Simulation summary

Compound, Symmetry, System, Functional, Remark, Result
monoclinic MgSn₅Te₆, "C2/m, no. 12", "Bi_{Sn} center (site 2 of 3), 1/15 substitution", DFT-PBEsol, doubtful, ΔE_sub 0.65 eV
cubic perovskite CsEuF₃, -, -, PBEsol+SOC, -, DOS within ~0.4 eV of E_F 1.095 states/eV per atom; maximum local spin moment 6.588 μB; largest magnitude of the atomic orbital moment μ_L 0.252 μB
(010)-oriented orthorhombic PdSnS surface, "Pca2₁, no. 29", 12.2 Å thick, SCAN+rVV10, doubtful: this method may have relaxed the cell to another structure than the given one, electron affinity 4.34 eV
monoclinic Cs₂Cu₂Cd₂Se₃S, "Cm, no. 8", -, r²SCAN+rVV10, -, volume per atom 28.2 Å3/atom